With DFT (LDA), we obtain for a bilayer of PtSSe (Se-Pt-S from the bottom) on GaS sliding from AbbA BaC to AbbA CbA stacking (sites lettered from the bottom, anions in capitals, strained to a common lattice) (remark: not checked against measurements) a peak interlayer shear stress (out of AbbA BaC stacking) of 323 MPa.
Calculations on an antiparallel bilayer of HfS2 sliding from AbC AcB to AbC BaC stacking (at +2% biaxial strain, sites lettered from the bottom, anions in capitals) with rev-vdW-DF2 (remark: not checked against measurements) yield a maximum interlayer shear stress of 245 MPa.
Calculations on a bilayer of H-MoSTe (S-Mo-Te from the bottom) sliding from AbA BcB to AbA CaC stacking (sites lettered from the bottom, anions in capitals) with r2SCAN+rVV10 (remark: not checked against measurements; rough, as the gap is nearly or fully closed) yield a peak interlayer shear stress (out of AbA BcB stacking) of 569 MPa.